Relaxed structures from a DFT study of these cases:
- C on Ga's site with added H near the interface of Si3N4 on the polar faces of GaN
- C on Ga's site near the interface of Si3N4 on the polar faces of GaN

They can include metastable forms and reference structures, such as a clean host or a free molecule. Learned potentials proposed many of the starting structures, and made any amorphous part.

A periodic cell (CGa74H21N146Si50, charge +2, net moment 1 μB), relaxed in r2SCAN:
292
Lattice="11.4786 0 0 -0.4415 11.4701 0 -0.2932 -0.2245 23.9293" pbc="T T T"
H 7.301 10.249 0.052
N 10.159 1.228 0.463
N 0.035 6.628 0.545
N 9.184 4.409 0.71
N 6.993 1.965 0.813
N 6.132 4.982 0.786
N 10.543 9.639 0.786
N 4.299 11.09 0.786
N 1.679 0.426 0.883
N 3.836 2.713 0.851
N 0.758 3.572 0.852
N 3.048 5.783 0.903
N 8.294 7.35 0.929
N 5.275 8.079 0.927
N 2.161 8.856 0.874
N 7.428 10.39 1.044
Ga 8.741 2.494 1.254
Ga 10.128 7.836 1.3
Ga 9.243 10.965 1.341
Ga 6.532 0.264 1.439
Ga 0.399 1.684 1.373
Ga 5.69 3.17 1.419
Ga 10.952 4.885 1.439
Ga 4.749 6.262 1.431
Ga 1.768 7.028 1.393
Ga 0.83 10.178 1.423
Ga 3.372 0.9 1.467
Ga 2.58 4.083 1.478
Ga 7.846 5.564 1.486
Ga 3.921 9.338 1.502
Ga 7.01 8.601 1.602
N 8.801 2.488 3.281
N 10.104 7.839 3.259
N 9.237 10.903 3.343
N 6.534 0.186 3.401
N 3.466 0.941 3.423
N 0.351 1.747 3.357
N 5.654 3.262 3.385
N 2.565 3.999 3.423
N 10.965 4.856 3.379
N 7.886 5.565 3.425
N 4.805 6.313 3.407
N 1.66 7.085 3.401
N 3.918 9.355 3.426
N 0.788 10.107 3.417
N 7.032 8.586 3.518
Ga 1.668 0.445 3.995
Ga 10.096 1.216 4.001
Ga 7.01 1.988 3.955
Ga 3.897 2.731 4.034
Ga 0.796 3.518 4.007
Ga 9.209 4.249 3.982
Ga 6.102 5.033 4.029
Ga 3.009 5.804 3.99
Ga -0.102 6.644 4.048
Ga 2.131 8.859 4.029
Ga 10.514 9.57 4.006
Ga 7.454 10.425 4.011
Ga 8.42 7.342 4.051
Ga 5.24 8.073 4.069
Ga 4.345 11.154 4.057
N 7.003 1.982 5.93
N 9.21 4.242 5.933
N 1.639 0.411 5.975
N 10.101 1.142 5.968
N 3.889 2.744 5.989
N 0.774 3.555 5.967
N 6.144 5.07 5.974
N 2.964 5.827 5.961
N 5.29 8.082 6.005
N 2.155 8.874 5.974
N 7.451 10.412 5.96
N 4.34 11.156 6.002
N -0.318 6.821 6.072
N 8.681 7.433 6.062
N 10.449 9.282 6.057
Ga 6.552 0.209 6.599
Ga 3.426 0.947 6.619
Ga 0.364 1.732 6.626
Ga 8.765 2.445 6.583
Ga 5.679 3.25 6.589
Ga 2.56 4.029 6.605
Ga 10.923 4.832 6.602
Ga 7.944 5.558 6.569
Ga 4.767 6.304 6.602
Ga 1.66 7.131 6.605
C 10.1 7.856 6.585
Ga 7.076 8.633 6.585
Ga 3.928 9.365 6.614
Ga 0.792 10.075 6.631
Ga 9.21 10.817 6.622
N 10.098 7.863 8.165
N 8.758 2.476 8.531
N 5.664 3.23 8.54
N 10.982 4.781 8.535
N 7.878 5.55 8.489
N 4.777 6.28 8.546
N 1.713 7.085 8.531
N 7 8.621 8.511
N 3.898 9.348 8.549
N 6.544 0.187 8.559
N 3.437 0.955 8.574
N 0.384 1.721 8.594
N 2.571 4.011 8.562
N 0.818 10.129 8.583
N 9.209 10.888 8.563
Ga -0.075 6.603 9.043
Ga 8.352 7.346 9.023
Ga 9.197 4.278 9.118
Ga 6.12 5.011 9.144
Ga 5.236 8.071 9.13
Ga 10.087 1.213 9.189
Ga 6.989 1.97 9.182
Ga 3.894 2.739 9.206
Ga 0.828 3.505 9.233
Ga 3.005 5.789 9.194
Ga 2.145 8.852 9.219
Ga 10.543 9.656 9.198
Ga 7.434 10.392 9.186
Ga 4.315 11.135 9.173
Ga 1.699 0.434 9.276
N 9.195 4.33 11.033
N -0.083 6.654 10.976
N 8.374 7.381 10.95
N 10.065 1.233 11.126
N 6.142 4.984 11.099
N 5.249 8.036 11.065
N 7.427 10.387 11.143
N 4.276 11.086 11.108
N 6.993 1.954 11.15
N 3.898 2.746 11.171
N 0.824 3.529 11.233
N 2.998 5.791 11.151
N 2.151 8.826 11.167
N 10.552 9.72 11.242
N 1.708 0.421 11.254
Ga 10.953 4.882 11.611
Ga 6.476 0.148 11.706
Ga 8.775 2.555 11.687
Ga 7.883 5.63 11.673
Ga 4.798 6.247 11.692
Ga 10.089 7.898 11.707
Ga 7.01 8.573 11.664
Ga 3.938 9.276 11.741
Ga 0.346 1.707 11.847
Ga 5.674 3.214 11.755
Ga 1.656 7.052 11.779
Ga 9.13 10.985 11.836
Ga 3.483 0.946 11.862
Ga 2.605 4.032 11.887
Ga 0.923 10.094 11.979
H 3.721 1.102 13.436
H 0.215 1.538 13.388
N 6.121 -0.007 13.54
N 8.946 2.95 13.535
N 10.785 5.211 13.546
N 8.079 5.783 13.594
N 4.997 6.098 13.599
N 9.996 7.826 13.603
N 6.983 8.274 13.558
N 1.407 7.096 13.716
N 4.055 8.676 13.727
N 2.992 4.234 13.831
N 9.046 -0.018 13.912
N 5.597 3.126 13.882
N 1.544 9.79 13.94
H -0.024 4.544 13.957
H 6.579 3.368 14.072
Si 9.145 4.576 14.053
Si 8.399 7.423 14.132
H 4.257 9.613 14.112
Si -0.226 6.837 14.249
Si 5.496 7.619 14.181
H 0.454 2.687 14.438
Si 4.621 4.643 14.38
Si 2.381 8.324 14.467
H 9.346 10.958 14.464
Si 5.656 1.32 14.572
Si 6.985 11.155 14.604
Si 8.859 1.705 14.691
N 0.538 3.435 15.134
Si 0.891 10.59 15.237
N 7.288 1.359 15.274
Si 2.132 3.959 15.307
N 1.532 0.804 15.485
N 9.196 4.344 15.724
N 10.671 10.653 15.668
N 8.467 7.859 15.839
N 4.669 0.499 15.883
N 10.111 1.847 15.892
N 3.317 2.793 15.878
N 5.695 7.65 15.89
N 6.593 10.17 15.918
N -0.391 6.795 15.999
N 4.738 4.836 16.1
Si 3.03 1.173 16.247
Si 10.598 3.476 16.166
N 2.807 8.037 16.155
Si -0.099 0.808 16.274
H 9.024 5.131 16.335
N 1.956 5.291 16.407
Si 7.041 8.584 16.441
Si 9.8 7.589 16.892
Si 4.379 7.939 16.889
N 1.288 10.025 16.878
Si 5.284 10.875 16.913
Si 4.576 3.362 17.003
H 6.45 2.07 17.077
Si 3.456 5.415 17.211
Si 0.485 5.772 17.157
Si -0.363 10.199 17.291
N 4.243 9.593 17.501
N 11.072 4.219 17.603
Si 2.508 9.171 17.596
N 5.71 2.362 17.721
H 6.812 6.042 17.837
N 2.606 1.363 17.901
N 10.298 8.92 17.931
N -0.128 0.323 17.997
N 9.398 6.438 18.084
N 4.078 6.711 18.099
N 6.853 0.123 18.169
H 1.963 0.66 18.247
N 3.497 3.998 18.182
N 7.083 8.767 18.151
N 0.599 6.76 18.586
H 8.735 2.142 18.677
Si 7.928 5.991 18.796
Si 2.677 2.723 18.944
Si 7.374 10.361 18.881
N 9.653 2.208 19.109
Si 10.063 3.889 19.051
Si 5.917 1.27 19.168
N 8.359 4.427 19.34
N 2.113 8.853 19.326
Si 10.368 0.688 19.418
Si 10.564 6.516 19.377
N 8.983 10.677 19.493
Si 10.11 9.298 19.64
Si 6.507 8.127 19.724
Si 4.283 6.287 19.835
Si 1.606 7.272 19.938
N 4.984 -0.069 19.955
N 1.308 3.026 19.966
N 3.835 2.295 20.106
N 10.935 4.978 20.072
N 5.424 4.9 20.164
N 7.5 6.859 20.25
N 2.567 5.86 20.256
N 9.895 7.775 20.32
N 4.897 7.928 20.276
N 6.646 9.756 20.32
N 6.41 2.475 20.376
Si 7.125 4.039 20.448
N 2.145 0.328 20.491
Si 1.128 4.653 20.615
N -0.024 9.891 20.586
Si 1.72 10.07 20.573
Si 3.779 0.735 20.799
Si 4.904 3.366 20.769
Si 4.783 9.736 20.811
N 10.989 0.938 21.137
Si 1.13 1.596 21.061
H -0.387 10.698 21.111
Si 8.694 7.373 21.48
H 0.167 8.232 21.52
N 0.706 7.366 21.557
N 3.135 9.884 21.672
Si 7.257 10.095 21.926
N 8.364 0.284 22.157
N 7.363 4.305 22.188
N 0.78 4.825 22.325
N 8.199 8.744 22.332
N 4.517 3.635 22.425
N 9.551 6.027 22.37
N 5.528 10.145 22.411
H 7.562 0.827 22.502
N 4.075 0.939 22.476
Si 9.803 1.256 22.507
N 1.672 2.295 22.548
N 10.118 3.033 22.538
H 5.49 6.119 22.581
Si -0.157 6.234 22.648
Si 8.969 4.399 22.854
Si 5.788 4.722 22.963
Si 4.048 10.825 22.963
Si 3.427 2.403 23.058
Si 0.379 3.352 23.054
H 10.198 9.432 23.694
H 7.912 7.276 23.849
H 5.039 7.912 23.837
H 1.91 8.631 23.78

A periodic cell (CGa74H21N146Si50, charge +3), relaxed in r2SCAN:
292
Lattice="11.4786 0 0 -0.4415 11.4701 0 -0.2932 -0.2245 23.9293" pbc="T T T"
H 7.231 10.212 0.042
N 10.159 1.232 0.44
N 0.03 6.631 0.547
N 9.18 4.405 0.699
N 6.989 1.956 0.798
N 3.838 2.718 0.845
N 0.753 3.574 0.848
N 6.129 4.982 0.778
N 2.173 8.847 0.845
N 10.544 9.645 0.755
N 4.298 11.085 0.786
N 1.686 0.45 0.895
N 3.041 5.787 0.935
N 8.301 7.351 0.936
N 5.282 8.077 0.932
N 7.413 10.376 1.022
Ga 8.733 2.493 1.251
Ga 10.129 7.853 1.316
Ga 9.226 10.969 1.304
Ga 6.537 0.257 1.445
Ga 0.375 1.698 1.372
Ga 5.696 3.168 1.413
Ga 10.941 4.885 1.436
Ga 4.761 6.266 1.433
Ga 1.749 7.038 1.407
Ga 0.84 10.168 1.37
Ga 3.4 0.908 1.47
Ga 2.573 4.069 1.478
Ga 7.847 5.562 1.479
Ga 3.925 9.333 1.507
Ga 7.018 8.597 1.622
N 0.355 1.745 3.342
N 8.791 2.495 3.266
N 10.116 7.884 3.272
N 0.833 10.138 3.334
N 9.219 10.945 3.274
N 6.539 0.178 3.401
N 3.481 0.947 3.412
N 5.657 3.258 3.372
N 2.565 4.004 3.417
N 10.955 4.851 3.369
N 7.882 5.562 3.413
N 4.797 6.313 3.403
N 1.643 7.085 3.41
N 3.921 9.348 3.428
N 7.047 8.578 3.539
Ga 1.685 0.455 3.995
Ga 10.088 1.227 3.992
Ga 7.008 1.981 3.955
Ga 3.902 2.736 4.03
Ga 0.795 3.516 3.996
Ga 9.198 4.244 3.98
Ga 6.096 5.028 4.017
Ga 3 5.808 3.998
Ga -0.131 6.64 4.039
Ga 8.441 7.328 4.041
Ga 2.122 8.871 4.023
Ga 10.539 9.674 3.983
Ga 7.477 10.427 4.011
Ga 5.246 8.072 4.077
Ga 4.351 11.149 4.059
N 6.989 1.965 5.929
N 9.186 4.223 5.932
N 10.573 9.744 5.871
N 1.708 0.47 5.963
N 10.09 1.226 5.956
N 3.894 2.753 5.979
N 0.797 3.525 5.95
N 6.097 5.041 5.96
N 2.945 5.83 5.963
N 5.294 8.073 6.011
N 2.13 8.872 5.972
N 7.482 10.399 5.965
N 4.348 11.143 6.001
N 11.093 6.68 6.064
N 8.675 7.284 6.054
Ga 6.565 0.183 6.601
Ga 3.457 0.962 6.618
Ga 0.378 1.716 6.615
Ga 8.742 2.442 6.585
Ga 5.665 3.228 6.592
Ga 2.564 4.024 6.608
Ga 10.923 4.701 6.614
Ga 7.866 5.46 6.581
Ga 4.752 6.3 6.605
Ga 1.64 7.131 6.615
Ga 7.082 8.63 6.597
Ga 3.914 9.355 6.611
Ga 0.78 10.143 6.595
Ga 9.264 10.873 6.586
C 9.951 7.266 6.72
N 10.006 7.503 8.044
N 8.741 2.47 8.536
N 5.655 3.212 8.541
N 10.983 4.72 8.543
N 7.838 5.505 8.495
N 4.769 6.272 8.546
N 1.699 7.08 8.531
N 7.001 8.613 8.515
N 3.888 9.339 8.548
N 6.552 0.169 8.561
N 3.458 0.954 8.575
N 0.389 1.7 8.595
N 2.569 4.003 8.562
N 0.822 10.132 8.589
N 9.216 10.888 8.568
Ga 8.299 7.302 9.039
Ga 9.184 4.266 9.132
Ga -0.058 6.54 9.056
Ga 5.227 8.064 9.132
Ga 10.076 1.243 9.198
Ga 6.978 1.957 9.193
Ga 3.895 2.738 9.221
Ga 6.093 4.987 9.161
Ga 3.001 5.782 9.197
Ga 2.138 8.846 9.228
Ga 7.445 10.384 9.198
Ga 4.323 11.123 9.176
Ga 1.738 0.455 9.285
Ga 0.839 3.478 9.251
Ga 10.616 9.942 9.397
N 9.192 4.333 11.044
N -0.086 6.653 10.976
N 8.374 7.381 10.953
N 10.062 1.238 11.136
N 6.137 4.982 11.107
N 2.994 5.797 11.143
N 5.251 8.035 11.064
N 4.276 11.085 11.111
N 6.989 1.952 11.158
N 3.895 2.754 11.178
N 0.824 3.526 11.243
N 2.148 8.83 11.176
N 7.433 10.388 11.157
N 1.719 0.427 11.266
N 10.559 9.761 11.331
Ga 10.953 4.875 11.623
Ga 6.472 0.146 11.714
Ga 8.767 2.56 11.698
Ga 7.875 5.627 11.685
Ga 4.792 6.246 11.699
Ga 10.09 7.899 11.706
Ga 7.009 8.574 11.672
Ga 3.942 9.273 11.743
Ga 5.67 3.213 11.776
Ga 1.658 7.051 11.784
Ga 3.495 0.958 11.87
Ga 0.348 1.709 11.863
Ga 2.603 4.045 11.917
Ga 9.101 11.019 11.91
Ga 0.962 10.11 12.033
H 3.755 1.11 13.448
H 0.208 1.509 13.398
N 6.112 -0.01 13.546
N 8.946 2.951 13.545
N 10.795 5.209 13.555
N 8.087 5.784 13.601
N 5.011 6.097 13.599
N 9.998 7.824 13.602
N 6.987 8.276 13.564
N 1.402 7.116 13.715
N 4.061 8.675 13.731
N 2.97 4.265 13.812
N 9.039 -0.014 13.929
N 5.588 3.128 13.876
H -0.013 4.543 13.969
N 1.563 9.804 13.956
H 6.564 3.374 14.086
Si 9.152 4.577 14.061
Si 8.402 7.424 14.136
H 4.265 9.614 14.113
Si 5.5 7.612 14.183
Si -0.221 6.837 14.251
H 0.45 2.673 14.448
Si 4.586 4.642 14.366
Si 2.388 8.326 14.465
H 9.338 10.964 14.488
Si 5.623 1.323 14.57
Si 6.971 11.165 14.614
Si 8.844 1.717 14.709
N 0.546 3.418 15.143
Si 0.891 10.593 15.249
N 7.269 1.364 15.279
Si 2.159 3.925 15.282
N 1.525 0.802 15.498
N 9.206 4.343 15.731
N 10.667 10.647 15.672
N 8.473 7.857 15.843
N 4.662 0.476 15.897
N 10.101 1.843 15.906
N 3.343 2.76 15.868
N 5.699 7.646 15.895
N 6.593 10.168 15.923
N -0.385 6.793 16.003
N 4.726 4.83 16.095
Si 10.607 3.469 16.169
N 2.81 8.033 16.158
Si -0.103 0.806 16.28
Si 3.021 1.173 16.268
H 9.031 5.129 16.343
N 1.96 5.268 16.407
Si 7.044 8.582 16.44
Si 9.805 7.584 16.891
Si 4.383 7.923 16.893
N 1.284 10.017 16.885
Si 5.279 10.869 16.911
Si 4.553 3.344 16.987
H 6.441 2.065 17.08
Si 3.458 5.399 17.208
Si 0.494 5.759 17.151
Si -0.368 10.195 17.293
N 4.24 9.58 17.507
N 11.073 4.213 17.611
Si 2.505 9.162 17.598
N 5.693 2.345 17.721
H 6.812 6.037 17.84
N 2.598 1.347 17.921
N 10.298 8.914 17.937
N -0.138 0.314 18.002
N 9.402 6.437 18.091
N 4.072 6.702 18.102
N 6.847 0.112 18.173
N 3.5 3.997 18.198
N 7.086 8.762 18.152
H 2.007 0.622 18.304
N 0.605 6.75 18.588
H 8.747 2.138 18.653
Si 7.932 5.984 18.793
Si 2.676 2.718 18.942
Si 7.372 10.357 18.882
N 9.649 2.203 19.119
Si 10.066 3.881 19.053
Si 5.907 1.261 19.161
N 8.365 4.425 19.345
N 2.112 8.846 19.331
Si 10.365 0.683 19.418
Si 10.571 6.51 19.376
N 8.979 10.672 19.501
Si 10.107 9.301 19.636
Si 6.508 8.127 19.719
Si 4.283 6.279 19.829
Si 1.61 7.266 19.936
N 4.981 -0.08 19.961
N 1.313 3.021 19.979
N 3.833 2.287 20.11
N 10.945 4.975 20.076
N 5.432 4.901 20.164
N 7.511 6.863 20.249
N 2.57 5.858 20.27
N 9.892 7.771 20.323
N 4.901 7.92 20.275
N 6.646 9.752 20.323
N 6.405 2.474 20.363
Si 7.128 4.033 20.445
N 2.143 0.316 20.503
Si 1.142 4.651 20.62
N -0.029 9.88 20.597
Si 1.719 10.059 20.58
Si 3.776 0.73 20.8
Si 4.899 3.367 20.76
Si 4.784 9.726 20.813
N 10.986 0.93 21.137
Si 1.126 1.587 21.06
H -0.395 10.685 21.125
N 0.689 7.36 21.549
Si 8.692 7.368 21.491
H 0.166 8.236 21.524
N 3.133 9.869 21.679
Si 7.259 10.097 21.926
N 8.358 0.286 22.153
N 7.361 4.3 22.183
N 0.785 4.824 22.33
N 8.2 8.743 22.335
N 4.514 3.634 22.418
N 9.55 6.021 22.368
N 5.528 10.139 22.411
H 7.562 0.819 22.525
N 4.074 0.932 22.477
Si 9.799 1.258 22.499
N 10.119 3.035 22.524
N 1.666 2.281 22.556
H 5.486 6.118 22.573
Si -0.161 6.231 22.655
Si 8.966 4.393 22.85
Si 5.786 4.722 22.955
Si 4.049 10.819 22.965
Si 3.43 2.399 23.053
Si 0.372 3.348 23.051
H 10.177 9.411 23.663
H 5.058 7.915 23.843
H 1.947 8.591 23.752
H 7.918 7.288 23.857

A periodic cell (CGa74H21N146Si50, charge +3), relaxed in r2SCAN:
292
Lattice="11.4786 0 0 -0.4415 11.4701 0 -0.2932 -0.2245 23.9293" pbc="T T T"
H 7.304 10.248 0.05
N 10.16 1.226 0.461
N 0.033 6.629 0.543
N 9.183 4.406 0.707
N 6.992 1.963 0.806
N 3.838 2.713 0.847
N 6.131 4.981 0.78
N 10.543 9.64 0.782
N 4.299 11.089 0.786
N 1.679 0.433 0.919
N 0.756 3.573 0.852
N 3.044 5.783 0.934
N 8.293 7.349 0.926
N 5.275 8.08 0.92
N 2.162 8.857 0.869
N 7.429 10.389 1.042
Ga 8.739 2.493 1.261
Ga 10.123 7.839 1.305
Ga 9.242 10.964 1.348
Ga 6.535 0.263 1.443
Ga 0.383 1.695 1.384
Ga 5.694 3.17 1.421
Ga 10.947 4.886 1.444
Ga 4.765 6.267 1.431
Ga 1.753 7.04 1.403
Ga 0.826 10.167 1.428
Ga 3.39 0.903 1.476
Ga 2.574 4.065 1.484
Ga 7.847 5.564 1.487
Ga 3.923 9.337 1.505
Ga 7.011 8.602 1.604
N 8.801 2.489 3.278
N 10.104 7.841 3.257
N 9.238 10.905 3.342
N 6.535 0.188 3.399
N 3.466 0.943 3.422
N 0.351 1.749 3.356
N 5.656 3.262 3.381
N 2.565 4.003 3.42
N 10.965 4.859 3.377
N 7.886 5.567 3.421
N 4.802 6.314 3.398
N 1.66 7.087 3.397
N 3.918 9.357 3.424
N 0.789 10.11 3.411
N 7.032 8.588 3.516
Ga 1.669 0.448 4.004
Ga 10.093 1.216 4.006
Ga 7.011 1.989 3.961
Ga 3.9 2.734 4.038
Ga 0.794 3.521 4.013
Ga 9.208 4.252 3.986
Ga 6.104 5.034 4.03
Ga 3.009 5.807 3.998
Ga 2.134 8.864 4.032
Ga 10.513 9.571 4.013
Ga 7.454 10.426 4.015
Ga -0.105 6.646 4.053
Ga 8.42 7.344 4.054
Ga 5.241 8.076 4.071
Ga 4.348 11.155 4.062
N 7.004 1.986 5.929
N 9.211 4.245 5.932
N 1.64 0.415 5.975
N 10.103 1.147 5.967
N 3.889 2.748 5.986
N 0.775 3.559 5.966
N 6.144 5.074 5.97
N 2.965 5.832 5.96
N 5.29 8.085 6.002
N 2.155 8.879 5.972
N 7.452 10.416 5.959
N 4.34 11.16 6.001
N -0.315 6.825 6.069
N 8.682 7.437 6.059
N 10.451 9.287 6.055
Ga 6.554 0.213 6.603
Ga 3.428 0.952 6.624
Ga 0.365 1.736 6.632
Ga 8.765 2.45 6.587
Ga 5.68 3.255 6.592
Ga 2.561 4.033 6.609
Ga 10.924 4.835 6.605
Ga 7.945 5.562 6.572
Ga 4.77 6.309 6.605
Ga 1.66 7.136 6.608
C 10.101 7.86 6.585
Ga 7.077 8.637 6.587
Ga 3.929 9.369 6.616
Ga 0.793 10.08 6.637
Ga 9.21 10.822 6.625
N 10.1 7.868 8.16
N 8.76 2.481 8.532
N 5.665 3.236 8.539
N 10.984 4.786 8.534
N 7.88 5.555 8.488
N 4.78 6.286 8.544
N 1.714 7.092 8.529
N 7.003 8.626 8.509
N 3.9 9.354 8.548
N 6.546 0.192 8.558
N 3.439 0.963 8.574
N 0.387 1.727 8.595
N 2.573 4.018 8.56
N 0.821 10.136 8.586
N 9.211 10.894 8.563
Ga -0.073 6.609 9.043
Ga 8.354 7.352 9.024
Ga 9.199 4.283 9.12
Ga 6.122 5.016 9.144
Ga 5.239 8.077 9.132
Ga 10.089 1.219 9.191
Ga 6.99 1.976 9.185
Ga 3.895 2.747 9.21
Ga 0.832 3.512 9.237
Ga 3.008 5.796 9.193
Ga 2.147 8.857 9.22
Ga 10.545 9.662 9.199
Ga 7.436 10.397 9.186
Ga 4.317 11.142 9.173
Ga 1.703 0.443 9.28
N 9.198 4.335 11.034
N -0.08 6.661 10.975
N 8.377 7.388 10.951
N 10.068 1.24 11.127
N 6.146 4.991 11.095
N 3.002 5.804 11.142
N 5.253 8.043 11.065
N 7.43 10.393 11.143
N 4.277 11.095 11.107
N 6.994 1.96 11.151
N 3.898 2.759 11.172
N 0.826 3.537 11.232
N 2.154 8.834 11.167
N 10.554 9.727 11.244
N 1.715 0.432 11.261
Ga 10.956 4.886 11.609
Ga 6.478 0.153 11.703
Ga 8.776 2.56 11.688
Ga 7.884 5.635 11.668
Ga 4.8 6.252 11.689
Ga 10.093 7.904 11.706
Ga 7.014 8.58 11.664
Ga 3.941 9.283 11.736
Ga 0.349 1.718 11.85
Ga 5.676 3.221 11.758
Ga 1.661 7.057 11.772
Ga 9.132 10.993 11.834
Ga 3.491 0.961 11.859
Ga 2.605 4.051 11.901
Ga 0.926 10.103 11.972
H 3.777 1.123 13.442
H 0.213 1.54 13.389
N 6.11 -0.016 13.536
N 8.945 2.953 13.537
N 10.793 5.212 13.548
N 8.087 5.789 13.592
N 5.015 6.098 13.595
N 9.999 7.826 13.605
N 6.987 8.282 13.562
N 1.405 7.112 13.712
N 4.059 8.678 13.728
N 2.974 4.272 13.812
N 9.036 -0.011 13.914
N 5.589 3.131 13.869
N 1.548 9.797 13.941
H -0.015 4.544 13.957
H 6.567 3.373 14.077
Si 9.151 4.578 14.052
Si 8.401 7.427 14.131
H 4.264 9.617 14.108
Si -0.221 6.836 14.247
Si 5.5 7.619 14.178
H 0.448 2.68 14.439
Si 4.596 4.642 14.363
Si 2.384 8.332 14.454
H 9.335 10.962 14.463
Si 5.619 1.321 14.551
Si 6.974 11.162 14.601
Si 8.844 1.709 14.691
N 0.544 3.422 15.14
Si 0.883 10.588 15.237
N 7.265 1.363 15.264
Si 2.153 3.934 15.281
N 1.521 0.799 15.491
N 9.204 4.349 15.723
N 10.662 10.646 15.669
N 8.471 7.857 15.842
N 4.66 0.479 15.888
N 10.097 1.844 15.899
N 3.335 2.764 15.862
N 5.698 7.646 15.891
N 6.591 10.169 15.916
N -0.384 6.793 16.002
N 4.728 4.829 16.093
Si 10.602 3.47 16.162
N 2.81 8.036 16.153
Si -0.109 0.805 16.272
Si 3.017 1.172 16.256
H 9.031 5.136 16.333
N 1.96 5.273 16.406
Si 7.042 8.584 16.435
Si 9.804 7.584 16.888
Si 4.382 7.923 16.889
N 1.281 10.017 16.879
Si 5.28 10.873 16.901
Si 4.551 3.343 16.982
H 6.434 2.059 17.072
Si 0.49 5.759 17.149
Si 3.459 5.399 17.206
Si -0.37 10.196 17.289
N 4.236 9.584 17.497
N 11.07 4.213 17.607
Si 2.501 9.164 17.594
N 5.686 2.338 17.715
H 6.811 6.037 17.838
N 2.593 1.349 17.911
N 10.298 8.913 17.936
N -0.139 0.315 17.999
N 9.402 6.439 18.091
N 4.072 6.703 18.099
N 7.082 8.764 18.149
N 6.844 0.113 18.169
N 3.5 3.995 18.193
H 1.976 0.636 18.278
N 0.604 6.748 18.587
H 8.746 2.136 18.656
Si 7.932 5.983 18.791
Si 2.675 2.717 18.938
Si 7.37 10.358 18.879
Si 10.066 3.88 19.049
N 9.649 2.203 19.12
Si 5.903 1.26 19.159
N 8.366 4.425 19.344
N 2.112 8.846 19.327
Si 10.366 0.683 19.418
Si 10.57 6.51 19.376
N 8.978 10.673 19.499
Si 10.105 9.301 19.633
Si 6.508 8.128 19.716
Si 4.284 6.278 19.828
Si 1.611 7.264 19.934
N 4.98 -0.083 19.959
N 1.315 3.02 19.977
N 3.837 2.284 20.101
N 10.946 4.973 20.073
N 5.433 4.899 20.163
N 7.511 6.864 20.247
N 2.571 5.857 20.268
N 9.891 7.772 20.323
N 4.901 7.92 20.272
N 6.646 9.752 20.321
N 6.406 2.472 20.359
Si 7.13 4.031 20.445
N 2.142 0.316 20.499
Si 1.142 4.647 20.62
N -0.029 9.879 20.594
Si 1.718 10.06 20.577
Si 3.776 0.729 20.797
Si 4.899 3.365 20.759
Si 4.783 9.724 20.813
N 10.987 0.928 21.14
Si 1.127 1.587 21.063
H -0.395 10.682 21.125
N 0.687 7.357 21.544
Si 8.691 7.366 21.491
H 0.165 8.235 21.521
N 3.132 9.868 21.677
Si 7.256 10.094 21.926
N 8.36 0.281 22.161
N 7.364 4.295 22.184
N 0.783 4.821 22.329
N 8.197 8.74 22.335
N 4.515 3.63 22.417
N 9.55 6.017 22.367
N 5.526 10.138 22.411
H 7.564 0.816 22.532
N 4.074 0.931 22.475
Si 9.802 1.25 22.51
N 10.12 3.028 22.534
N 1.668 2.281 22.556
H 5.49 6.113 22.572
Si -0.161 6.227 22.653
Si 8.967 4.389 22.855
Si 5.788 4.717 22.957
Si 4.048 10.819 22.965
Si 3.428 2.397 23.056
Si 0.376 3.345 23.056
H 10.196 9.432 23.69
H 7.908 7.276 23.848
H 5.043 7.917 23.83
H 1.913 8.632 23.775
